CH3CH2CH3 adsorbed on Al/Cu-terminated η2-CuAl (001) (b < c < a axis convention) | rev-vdW-DF2 | adsorbate C–C bond length: 1.53 Å
otherwise unpassivated InP(110) surface, reaction C(CH3)3* → H* + CH2C(CH3)2(g) (β-hydride elimination; the group's β H atom goes to a surface P atom that is bonded to its site) at two bonded surface atoms (In-C(CH3)3 and bare P), periodic surface cell, 1.47 nm² | r2SCAN+rVV10 | bond distance of the new H-P bond in the product state: 1.43 Å
hydrogen interstitial (H_i) in a-In-Sn-Zn-O with In:Sn:Zn = 1:1:1, simulation cell of 150 atoms, sample ID 5 | r2SCAN (remark: a learned potential made the glass; the activation energy is too high, to judge by measurements on In-Ga-Zn oxides) | Em (long-range, from the deepest site), q = +1: 1.44 eV
dissociation of adsorbed H2O into OH* and H* on Ru(0001) bearing 1.3 2,4-dimethylpentadienyl per nm², 1.59 nm² cell, dmpd: 2,4-dimethylpentadienyl | rev-vdW-DF2 | TS O···H distance (bond cleavage): 1.45 Å | imaginary frequency of the transition state (magnitude, rigid slab): 1103 cm-1 | transition-state net Bader charge of the adsorbate: -0.41 e | ZPE correction to Ea,fwd: -0.20 eV
the reaction SiCl4* → SiCl3* + Cl* on Si-terminated tetragonal WSi2(112) precovered with 2.4 O per nm², 1.24 nm² cell | harmonic transition-state theory on optB88-vdW//rev-vdW-DF2 (remark: the same calculation in rev-vdW-DF2 missed its lab check on clean surfaces' barriers; the layer has a lower arrangement that the search missed; counts from the reactant's rearranged layer; the top may be too high, as its layer is in a higher form than the reactant's) | log10 of the unblocked reaction probability per gas-surface encounter at 300 °C (no blocking by the layer): -7.1
gas-phase abstraction reaction of RuF5 with CH3 to give RuF4 and CH3F | transition-state theory with Eckart tunneling on ωB97M-V//ωB97X-D3(BJ) (remark: not checked against measurements; overstated, as the saddle lies below the reactants) | log10(k∞/k_coll) at 100 °C: -0.1 | log10(k∞/k_coll) at 200 °C: -0.5 | log10(k∞/k_coll) at 300 °C: -1.0 | log10(k∞/k_coll) at 400 °C: -1.4
a-Ga-Zn-O (cation ratio Ga:Zn = 5:1), O atom (bonded to 2 Ga and 1 Zn; 3.36 Å from the defect) at interstitial H (charge -1; as a hydroxyl; nearest metals Ga at 2.5 Å, Zn at 2.5 Å, Ga at 2.6 Å, Ga at 2.7 Å and Ga at 2.9 Å) | r2SCAN (remark: not checked against measurements; a learned potential made the glass; metals trap two of the electrons; without the cell's charged background, about 0.2 eV higher per unit of positive charge; with the core hole its sign may differ) | initial-state O 1s core-level shift (CLS) from the mean O binding energy in the defect-free film: -0.43 eV | initial-state oxygen 1s core-electron binding energy minus that of the same atom without the defect: -0.09 eV
monoclinic ZrO2 [No. 14], Fe substituting for Zr (Fe_Zr), μ_tot(q = 0) = 4 μB, μ_tot(q = -1) = 5 μB | r2SCAN (remark: the spin is unsure) | total mass-weighted distortion ΔQ (0/-1): 2.42 amu^½ Å | largest single-atom relaxation between charge states 0 and -1: 0.20 Å